Computed values

| crystal | case | functional | remark | result |
|---|---|---|---|---|
| the reaction Al(CH3)2* → Al(CH3)* + CH3* on Co(0001) | - | RPBE//rev-vdW-DF2 | this method puts whole depositions too far uphill | energy of reaction with all species adsorbed separately -0.38 eV |
| diamond (carbon) | Na interstitial, q = -1 | HSE06 (partly with r²SCAN force constants) + T-matrix | not checked against measurements; from a small supercell, whose images affect the defect strongly | lowest phonon scattering resonance frequency (sharp or broad) from phase-shift analysis 8.9 THz |
| La₂O₃(0001) (hexagonal, hydroxylated, 10.0 OH/nm²) | band of the antisymmetric La-O stretch of O bonded to three La and Mo (mixed with the bend of OH bonded to three La; skeletal bend at Mo bonded to Cl and four O; one mode per cell) at the reacting site after the step O-H* + MoO2Cl2 → O-MoO2Cl* + HCl, cell area 1.2 nm² | r²SCAN+rVV10 | one of several forms of this termination; the product may have lower forms; less sure, as it couples to atoms that were held | relative contribution of the named vibration to the band 31 % |
| protonolysis reaction NbH₂F₃(g) + H₂(g) → NbH₃F₂(g) + HF(g) | - | transition-state theory with Eckart tunneling on ωB97M-V//ωB97X-D3(BJ) | this method missed its lab check on rates | log10 of the high-pressure-limit rate constant (cm³ molecule⁻¹ s⁻¹) at 100 °C -28.9; log10 of the high-pressure-limit rate constant (cm³ molecule⁻¹ s⁻¹) at 200 °C -25.3; log10 of the high-pressure-limit rate constant (cm³ molecule⁻¹ s⁻¹) at 300 °C -23.0; log10 of the high-pressure-limit rate constant (cm³ molecule⁻¹ s⁻¹) at 400 °C -21.3 |